DFT results

[HSE06 ΔSCF on r2SCAN+rVV10 geometries] bare (111) face of Cu2O, surface Cu atom (bonded to H and O; 1.1 Å below the adsorbate-free surface's top heavy atom; one of 3 alike) beside reacted trisilylamine (split into H8NSi3 (on Cu and O) and H (on Cu)), θ = 0.81 nm⁻² (remark: its lab check passed, but had no case like this; another termination may be more stable; the surface is metastable, as it has a lower form; other products may be lower; less sure for a transition metal in a compound): Cu 2p3/2 chemical shift referenced to the substrate's own Cu 2p3/2 line = 0.67 eV
[PBEsol ΔSCF on r2SCAN+rVV10 geometries] Si(100)-(2×1), with one H on each dimer atom, Cu atom (in C5H7CuO2; bonded to 2 O, and to 2 Si of the surface) of the adsorbed product of the step Si-H* + Cu(acac)2 → Si-Cu(acac)* + Hacac, coverage 0.85 per nm² (remark: not checked against measurements; the product may have lower forms; less sure for a transition metal in a compound): core-level Cu 2p3/2 binding-energy shift (relative to Cu bonded to 2 O and 2 C in gaseous Cu(hfac)(vtms)) = -2.29 eV